DFT results

rhombohedral NaPBr6 [R3] was studied in DFT (r2SCAN), where its atomic volume equals 30.2 A^3/atom.
Within DFT (r2SCAN), tetragonal ScMgAg [P4/nmm] (spin-unpolarized) is found to have an atomic volume of 20.7 A^3/atom.
Ba3Sn2O5(OH)4 [C2] was studied in r2SCAN+rVV10, where its atomic volume equals 12.1 A^3/atom.
Within DFT (PBE), cubic LiGdPdGe [F-43m] is found to have an atomic volume of 17.8 A^3/atom.